DFT results

1. InGa2Al3P6 (space group P3m1), neutral Al vacancy defect (site 3 of 3), 48-atom supercell, elemental reference states: r2SCAN+rVV10 formation energy 5.11 eV
2. Mg2Al2S2Se3, neutral Se vacancy defect (6-fold site) in a sheet, 36-atom supercell, elemental reference states: GGA-PBEsol formation energy 3.77 eV
3. Sc3Pt7Si4 (space group P-1), neutral Pt vacancy defect (next to 5 Pt, 4 Sc and 3 Si), 28-atom supercell, elemental reference states: r2SCAN+D3(BJ)-ATM (remark: doubtful: it includes the strain energy of another functional's geometry) formation energy 2.26 eV
4. ScGaAlN3 (space group Cmc21), neutral interstitial H atom, 24-atom supercell, elemental reference states: GGA-PBEsol formation energy 1.57 eV
5. Ga2Al4AsSb5 (space group Pmm2), neutral interstitial Li atom, 24-atom supercell, elemental reference states: PET-OMAD-S+D3(BJ) (machine-learned potential) formation energy -0.73 eV
6. ScAg2Sb (space group P4/mmm), neutral antisite Sb on the Sc sublattice, 32-atom supercell, elemental reference states: r2SCAN-L (remark: doubtful: it includes the strain energy of another functional's geometry) formation energy 3.42 eV
7. MgInVCl6 (space group P312), neutral vanadium self-interstitial, 27-atom supercell, elemental reference states: r2SCAN+rVV10 (remark: doubtful: it includes the strain energy of another functional's geometry) formation energy -2.02 eV
8. Ca2Zn4GeSi3 (space group P-4m2), neutral Zn vacancy defect (site 1 of 3), 30-atom supercell, elemental reference states: GGA-PBEsol formation energy 1.10 eV
9. W5Mo3 (space group R32), neutral Mo vacancy defect, in the tungsten-rich limit, using a cell of 32 atoms: GGA-PBEsol formation energy 4.01 eV
10. AsP3 (space group R3m), neutral As vacancy, 64-atom cell, As-rich: optB88-vdW (remark: doubtful: it includes the strain energy of another functional's geometry) formation energy 1.76 eV
11. NbFeIr2 (space group P4/mmm), neutral antisite Fe on the Nb sublattice, 32-atom supercell, elemental reference states: SevenNet-0 (machine-learned potential) formation energy 0.95 eV
12. Ni6In2C (space group P4/mmm), neutral Ni vacancy defect (13-fold site), 36-atom supercell, elemental reference states: MS1 (remark: doubtful: it includes the strain energy of another functional's geometry) formation energy 0.98 eV
13. In3GaAs3Sb (space group Pmm2), neutral antisite As on the Sb sublattice, 32-atom supercell, elemental reference states: HSE formation energy -0.46 eV
14. HPbOI (space group C2/m), neutral I vacancy defect, 32-atom supercell, elemental reference states: HSE (remark: doubtful: it includes the strain energy of another functional's geometry) formation energy 2.76 eV
15. Y8CTe3S3 (space group R-3m), neutral antisite Te on the Y sublattice (5-fold site), 30-atom supercell, elemental reference states: GGA-PBEsol formation energy 2.13 eV
16. half-Heusler ZrIrAs (space group F-43m), neutral As vacancy defect, 48-atom supercell, elemental reference states: LDA (remark: doubtful: it includes the strain energy of another functional's geometry) formation energy 5.00 eV